First-principles data

Q: What does r2SCAN+rVV10 with HSE06 band edges give for Fm-3m Ag(100) on Fm-3m Li3Sb(100), fit 3 (remark: this method failed a lab check: a barrier's change between two metals on one substrate)?
A: The electron Schottky barrier is 0.784 eV and the hole Schottky barrier is 0.244 eV.

Q: What does r2SCAN give for Ta4 Ti1 V1 W4 [R$\bar{3}$m] (remark: the magnetic order is undecided)?
A: The maximum atomic magnetic moment μ$_{max}$ is 0.53 μ_B, the net magnetization is 0.00 T, the Fermi-level spin polarization magnitude is 0.00 % and the energy of the lowest non-ferromagnetic order relative to the ferromagnetic state is -1 meV per magnetic atom.

Task: estimate the r2SCAN+rVV10 result for P4/mbm KAlF4(001) on I4/mcm Ba3SiO5(001).
Answer: work of separation 1.03 J m⁻², shortest interatomic distance across the interface 2.54 Å and interface dipole Δ 0.314 eV

Q: What does r2SCAN+rVV10 give for the bcc W(100)/Ni$_{3}$Se$_{2}$(10$\bar{1}$1) interface?
A: The work of separation is 3.51 J m⁻², the shortest interatomic distance across the interface is 2.42 Å and the contact potential difference Φ(film) − Φ(substrate) is -0.168 eV.

Q: What does r2SCAN+rVV10 with HSE06 band edges give for the Fe$_{4}$N(110)/CdZnTe$_{2}$(100) [zincblende (110)] contact (remark: this method failed a lab check: a barrier's change between two metals on one substrate)?
A: The electron Schottky barrier is 0.596 eV and the hole Schottky barrier is 0.934 eV.

Q: What does PBEsol give for Ni1 Sb2 Y3 Zr3 [P$\bar{6}$2m]?
A: The shear modulus G is 43 GPa and the Young's modulus (Y) is 111 GPa.

Q: What does r2SCAN+rVV10 give for Ir(111) on ZrO2(001) (baddeleyite structure) (remark: this method failed a lab check: a work of adhesion's change between two substrates)?
A: The work of separation is 1.45 J m⁻², the W$_{adh}$ (upper limit 2 × metal surface energy) is 1.45 J m⁻² and the equilibrium wetting angle θ$_{eq}$ is 120 °.

Q: What does r2SCAN give for Be1 P2 Zn2 [P1]?
A: The area of the smallest cell lattice-matched to silicon (001) to within 2% is 59 Å² and the strain ε at the optimal simple lattice match with Si(001) is 1.1 %.